Pt3CoSi4 (Cm, #8) by r²SCAN => ρ 11.10 g cm⁻³, mean nearest-neighbour distance 2.338 angstrom, lattice parameter a 10.85 angstrom, b lattice parameter 7.048 angstrom, lattice parameter c 5.917 angstrom, conventional unit-cell parameter β 90.07 degrees
CsRb3Na2O6 (Pmm2, #25) by r²SCAN => ρ 3.578 g cm⁻³, mean nearest-neighbour distance 2.087 angstrom, lattice parameter a 3.886 angstrom, b lattice parameter 6.029 angstrom, lattice parameter c 21.05 angstrom, mean bond length at the Cs site for 6-fold coordination 2.877 angstrom
Hf3ZrNb4N8 (P-6m2, #187) by r²SCAN => ρ 10.33 g cm⁻³, mean nearest-neighbour distance 2.223 angstrom, lattice parameter a 6.095 angstrom, lattice parameter c 5.549 angstrom, mean bond length at the Hf site for 6-fold coordination 2.262 angstrom, mean bond length at the Zr site for 6-fold coordination 2.281 angstrom
Sc2AlN3 (C2/m, #12) by GGA-PBEsol => ρ 4.256 g cm⁻³, mean nearest-neighbour distance 2.119 angstrom, lattice parameter a 9.733 angstrom, b lattice parameter 4.371 angstrom, lattice parameter c 6.151 angstrom, conventional unit-cell parameter β 108.6 degrees
K5NaSb2O8 (P2, #3) by GGA-PBEsol => ρ 3.839 g cm⁻³, mean nearest-neighbour distance 2.208 angstrom, lattice parameter a 5.651 angstrom, b lattice parameter 7.426 angstrom, lattice parameter c 6.303 angstrom, conventional unit-cell parameter β 105.3 degrees
Be10HfZr (P6/mmm) by GGA-PBE => ρ 4.848 g cm⁻³, mean nearest-neighbour distance 2.238 angstrom, lattice parameter a 4.544 angstrom, lattice parameter c 6.894 angstrom, mean bond length at the Zr site for 18-fold coordination 2.779 angstrom, mean bond length at the Hf site for 18-fold coordination 2.772 angstrom
ZrTiSi2O8 (P1, #1) by GGA-PBE => ρ 2.046 g cm⁻³, mean nearest-neighbour distance 1.692 angstrom, lattice parameter a 5.690 angstrom, b lattice parameter 5.690 angstrom, lattice parameter c 9.355 angstrom, mean bond length at the Ti site for 4-fold coordination 1.819 angstrom
Zn4Se2TeS (I-42m, #121) by r²SCAN => ρ 5.176 g cm⁻³, mean nearest-neighbour distance 2.413 angstrom, lattice parameter a 5.711 angstrom, lattice parameter c 11.39 angstrom, mean bond length at the Te site for 4-fold coordination 2.611 angstrom, mean bond length at the S site for 4-fold coordination 2.351 angstrom
AlBSbAs (Pm, #6) by r²SCAN => ρ 4.662 g cm⁻³, mean nearest-neighbour distance 2.294 angstrom, lattice parameter a 6.835 angstrom, b lattice parameter 3.841 angstrom, lattice parameter c 12.85 angstrom, conventional unit-cell parameter β 97.90 degrees
CoAu3 (Pm-3m, #221) by GGA-PBE (remark: not the ground state) => ρ 16.21 g cm⁻³, mean nearest-neighbour distance 2.866 angstrom, lattice parameter a 4.053 angstrom, mean bond length at the Au site for 12-fold coordination 2.866 angstrom, mean bond length at the Co site for 12-fold coordination 2.866 angstrom
Ca2OsH6 (Fm-3m, #225) by GGA-PBEsol => ρ 5.023 g cm⁻³, mean nearest-neighbour distance 1.898 angstrom, lattice parameter a 7.150 angstrom, mean bond length at the Ca site for 12-fold coordination 2.529 angstrom
Cd2Zn8Te3S3Se4 (Pm, #6) by LDA => ρ 5.504 g cm⁻³, mean nearest-neighbour distance 2.411 angstrom, lattice parameter a 6.948 angstrom, b lattice parameter 4.038 angstrom, lattice parameter c 16.75 angstrom, conventional unit-cell parameter β 97.94 degrees
TlZn (Amm2) by GGA-PBEsol => ρ 9.945 g cm⁻³, mean nearest-neighbour distance 2.909 angstrom, mean bond length at the Tl site for 12-fold coordination 3.217 angstrom, mean bond length at the Zn site for 12-fold coordination 3.217 angstrom
Zr3TiCo4Sb4 (P-43m, #215) by r²SCAN => ρ 7.958 g cm⁻³, mean nearest-neighbour distance 2.591 angstrom, lattice parameter a 6.018 angstrom, mean bond length at the Ti site for 4-fold coordination 2.562 angstrom, mean bond length at the Zr site for 4-fold coordination 2.620 angstrom
AlIn2GaP3As (P1, #1) by r²SCAN => ρ 4.350 g cm⁻³, mean nearest-neighbour distance 2.427 angstrom, lattice parameter a 7.778 angstrom, b lattice parameter 7.798 angstrom, lattice parameter c 8.088 angstrom, mean bond length at the In site for 4-fold coordination 2.551 angstrom
Cs2SnPbCl6 (P4/mmm, #123) by GGA-PBEsol => ρ 3.876 g cm⁻³, mean nearest-neighbour distance 2.997 angstrom, mean bond length at the Pb site for 6-fold coordination 2.803 angstrom, mean bond length at the Sn site for 6-fold coordination 2.761 angstrom
Mg3ZnSiGeO8 (P3m1, #156) by GGA-PBEsol => ρ 4.053 g cm⁻³, mean nearest-neighbour distance 1.807 angstrom, lattice parameter a 5.966 angstrom, lattice parameter c 4.878 angstrom, mean bond length at the Si site for 4-fold coordination 1.658 angstrom
Al2In3P3Sb2 (Cm, #8) by r²SCAN => ρ 4.541 g cm⁻³, mean nearest-neighbour distance 2.491 angstrom, lattice parameter a 14.04 angstrom, b lattice parameter 4.237 angstrom, lattice parameter c 10.38 angstrom, conventional unit-cell parameter β 119.5 degrees
ScTi3N4 (Pm-3m, #221) by GGA-PBE => ρ 5.067 g cm⁻³, mean nearest-neighbour distance 2.156 angstrom, lattice parameter a 4.312 angstrom, mean bond length at the Sc site for 6-fold coordination 2.156 angstrom, mean bond length at the Ti site for 6-fold coordination 2.156 angstrom
K2AgInCl6 (Fm-3m, #225) by GGA-PBEsol => ρ 3.155 g cm⁻³, mean nearest-neighbour distance 2.748 angstrom, lattice parameter a 10.26 angstrom, mean bond length at the K site for 12-fold coordination 3.629 angstrom
Ba4Zr2TiNbO12 (I4/mmm, #139) by GGA-PBE => ρ 6.152 g cm⁻³, mean nearest-neighbour distance 2.221 angstrom, lattice parameter a 8.303 angstrom, lattice parameter c 8.336 angstrom, mean bond length at the Ti site for 6-fold coordination 2.052 angstrom, mean bond length at the Nb site for 6-fold coordination 2.035 angstrom
MgZn3Ge2Si2N8 (P1) by GGA-PBE => ρ 4.943 g cm⁻³, mean nearest-neighbour distance 1.861 angstrom, lattice parameter a 5.158 angstrom, b lattice parameter 5.397 angstrom, lattice parameter c 6.444 angstrom, mean bond length at the Mg site for 4-fold coordination 2.072 angstrom
Li3Sc (Immm, #71) by GGA-PBEsol => ρ 1.351 g cm⁻³, mean nearest-neighbour distance 2.838 angstrom, lattice parameter a 3.141 angstrom, b lattice parameter 5.174 angstrom, lattice parameter c 9.948 angstrom, mean bond length at the Sc site for 12-fold coordination 3.145 angstrom
ZnSc2O4 (R3m, #160) by GGA-PBEsol => ρ 4.413 g cm⁻³, mean nearest-neighbour distance 2.028 angstrom, lattice parameter a 6.227 angstrom, lattice parameter c 14.74 angstrom, mean bond length at the Zn site for 4-fold coordination 2.068 angstrom
CaCdSn2O6 (R3) by GGA-PBE => ρ 5.863 g cm⁻³, mean nearest-neighbour distance 2.123 angstrom, lattice parameter a 5.555 angstrom, lattice parameter c 15.45 angstrom, mean bond length at the Ca site for 6-fold coordination 2.386 angstrom, mean bond length at the Cd site for 6-fold coordination 2.403 angstrom
In2Al3GaAs6 (C2) by GGA-PBEsol => ρ 4.694 g cm⁻³, mean nearest-neighbour distance 2.490 angstrom, lattice parameter a 5.802 angstrom, b lattice parameter 17.44 angstrom, lattice parameter c 5.802 angstrom, conventional unit-cell parameter β 90.05 degrees
Ta2SiC (P4/mmm) by GGA-PBE => ρ 11.77 g cm⁻³, mean nearest-neighbour distance 2.416 angstrom, mean bond length at the C site for 6-fold coordination 2.420 angstrom, mean bond length at the Si site for 6-fold coordination 2.420 angstrom
IrPt2Pd2Ni3Si4 (Pm, #6) by GGA-PBE => ρ 11.20 g cm⁻³, mean nearest-neighbour distance 2.349 angstrom, lattice parameter a 5.991 angstrom, b lattice parameter 3.741 angstrom, lattice parameter c 7.170 angstrom, conventional unit-cell parameter β 90.89 degrees
KRb2Au3Sb2 (R-3m, #166) by GGA-PBEsol => ρ 6.858 g cm⁻³, mean nearest-neighbour distance 3.047 angstrom, lattice parameter a 6.349 angstrom, lattice parameter c 21.73 angstrom, mean bond length at the Rb site for 14-fold coordination 3.728 angstrom, mean bond length at the K site for 14-fold coordination 4.058 angstrom
InGaAl2O6 (R3, #146) by GGA-PBE => ρ 5.485 g cm⁻³, mean nearest-neighbour distance 1.939 angstrom, lattice parameter a 5.083 angstrom, lattice parameter c 13.58 angstrom, mean bond length at the Ga site for 6-fold coordination 2.036 angstrom, mean bond length at the In site for 6-fold coordination 2.193 angstrom
InAlS3 (R32, #155) by GGA-PBEsol => ρ 4.063 g cm⁻³, mean nearest-neighbour distance 2.448 angstrom, lattice parameter a 6.316 angstrom, lattice parameter c 16.89 angstrom, mean bond length at the Al site for 6-fold coordination 2.436 angstrom
InAl5As6 (P3m1) by GGA-PBEsol => ρ 4.076 g cm⁻³, mean nearest-neighbour distance 2.475 angstrom, lattice parameter a 4.054 angstrom, mean bond length at the Al site for 4-fold coordination 2.472 angstrom